First-principles data

Calculations on monoclinic C$_{18}$H$_{12}$N$_{2}$Te$_{2}$ (C2) with HSE06+D3(BJ) yield a conduction-band effective mass of 1.06 m₀.

Calculations on monoclinic TaNbO$_{5}$ (Pm) (+2.4% biaxial strain in the (001) plane) with r2SCAN meta-GGA (remark: doubtful) yield a conduction-band effective mass of 0.48 m₀.

With TASK, we obtain for BaSrCa2P2O (I4mm) a conduction-band effective mass of 0.32 m₀.

With rev-vdW-DF2, we obtain for cubic fluorine (F) (I$\bar{4}$3m) a conduction-band effective mass of 1.91 m₀.

With DFT (PBEsol), we obtain for coesite (silicon dioxide) (C2/c) (-2% biaxial strain in the (100) plane) a conduction-band effective mass of 0.47 m₀. Experimentally, SiO2 (amorphous) has an electron mass of 0.5 m_e (film, tunnelling effective mass, thermally grown thin oxide, Fowler-Nordheim tunnelling).

With DFT-LDA, we obtain for triclinic C$_{8}$H$_{7}$BrO$_{2}$ (P$\bar{1}$) (at 8 GPa) a conduction-band effective mass of 3.08 m₀.

Calculations on triclinic C$_{14}$H$_{6}$Mn$_{2}$O$_{6}$ (P$\bar{1}$) with r2SCAN+D3(BJ) (remark: doubtful) yield a conduction-band effective mass of 6.39 m₀.

Calculations on orthorhombic Au$_{3}$NbS$_{2}$Se$_{2}$ (Cmm2) with DFT (PBEsol) yield a conduction-band effective mass of 0.21 m₀.

Calculations on C12H10Cl2HgN2O4 (P-1) (at 2 GPa) with r2SCAN+D3(BJ)-ATM yield a conduction-band effective mass of 3.32 m₀.

Calculations on triclinic C$_{2}$Cl$_{16}$Si$_{6}$ (P$\bar{1}$) (at 4.5 GPa) with r2SCAN+D3(BJ)-ATM yield a conduction-band effective mass of 0.98 m₀.

With LDA+U, we obtain for CsK2MnO4 (I-42m) a conduction-band effective mass of 2.14 m₀.

With rVV10, we obtain for triclinic C$_{9}$H$_{5}$N (P$\bar{1}$) (-0.75% biaxial strain in the (001) plane) (remark: doubtful) a conduction-band effective mass of 1.31 m₀.

Calculations on monoclinic TaNb$_{2}$VO$_{10}$ (Cm) (at 4 GPa) with DFT (PBEsol) yield a conduction-band effective mass of 0.64 m₀.

Calculations on Cd7HgSeTe7 (Pmm2) with DFT (PBEsol) (remark: doubtful: the gap is so narrow that the bands may be inverted) yield a conduction-band effective mass of 0.03 m₀.

With SOGGA, we obtain for rhombohedral CaS$_{2}$C$_{2}$O$_{6}$Cl$_{6}$ (R$\bar{3}$) a conduction-band effective mass of 1.55 m₀.

Calculations on orthorhombic GaB$_{2}$As$_{3}$ (Imm2) with DFT (PBEsol) (remark: doubtful) yield a conduction-band effective mass of 0.31 m₀.

With DFT-LDA, we obtain for trigonal CdZn$_{5}$Se$_{4}$Te$_{2}$ (P31m) (-1.6% biaxial strain in the (0001) plane) a conduction-band effective mass of 0.08 m₀.

With DFT (PBEsol), we obtain for orthorhombic BaSi2 (Pnma) (-0.75% biaxial strain in the (010) plane) a conduction-band effective mass of 0.33 m₀.

With DFT (PBEsol), we obtain for orthorhombic Cd$_{2}$ZnSSe$_{2}$ (Cmc2$_{1}$) (+2.4% uniaxial strain along [100]) a conduction-band effective mass of 0.09 m₀.

Calculations on hexagonal NaNbS$_{2}$ (P$\bar{6}$m2) (-3% biaxial strain in the (0001) plane, other dimensions held) with HSE06 hybrid DFT yield a conduction-band effective mass of 0.46 m₀.

With rVV10, we obtain for monoclinic C$_{2}$H$_{6}$Se$_{6}$ (P2$_{1}$/c) a conduction-band effective mass of 1.32 m₀.

With r2SCAN meta-GGA, we obtain for BaLaBiZrO6 (R3) a conduction-band effective mass of 1.03 m₀.

Calculations on cubic tin(IV) sulfide (SnS$_{2}$) (Fd$\bar{3}$m) with MN15-L yield a conduction-band effective mass of 0.41 m₀.

With r2SCAN meta-GGA, we obtain for orthorhombic In$_{2}$GaN$_{3}$ (Immm) a conduction-band effective mass of 0.11 m₀.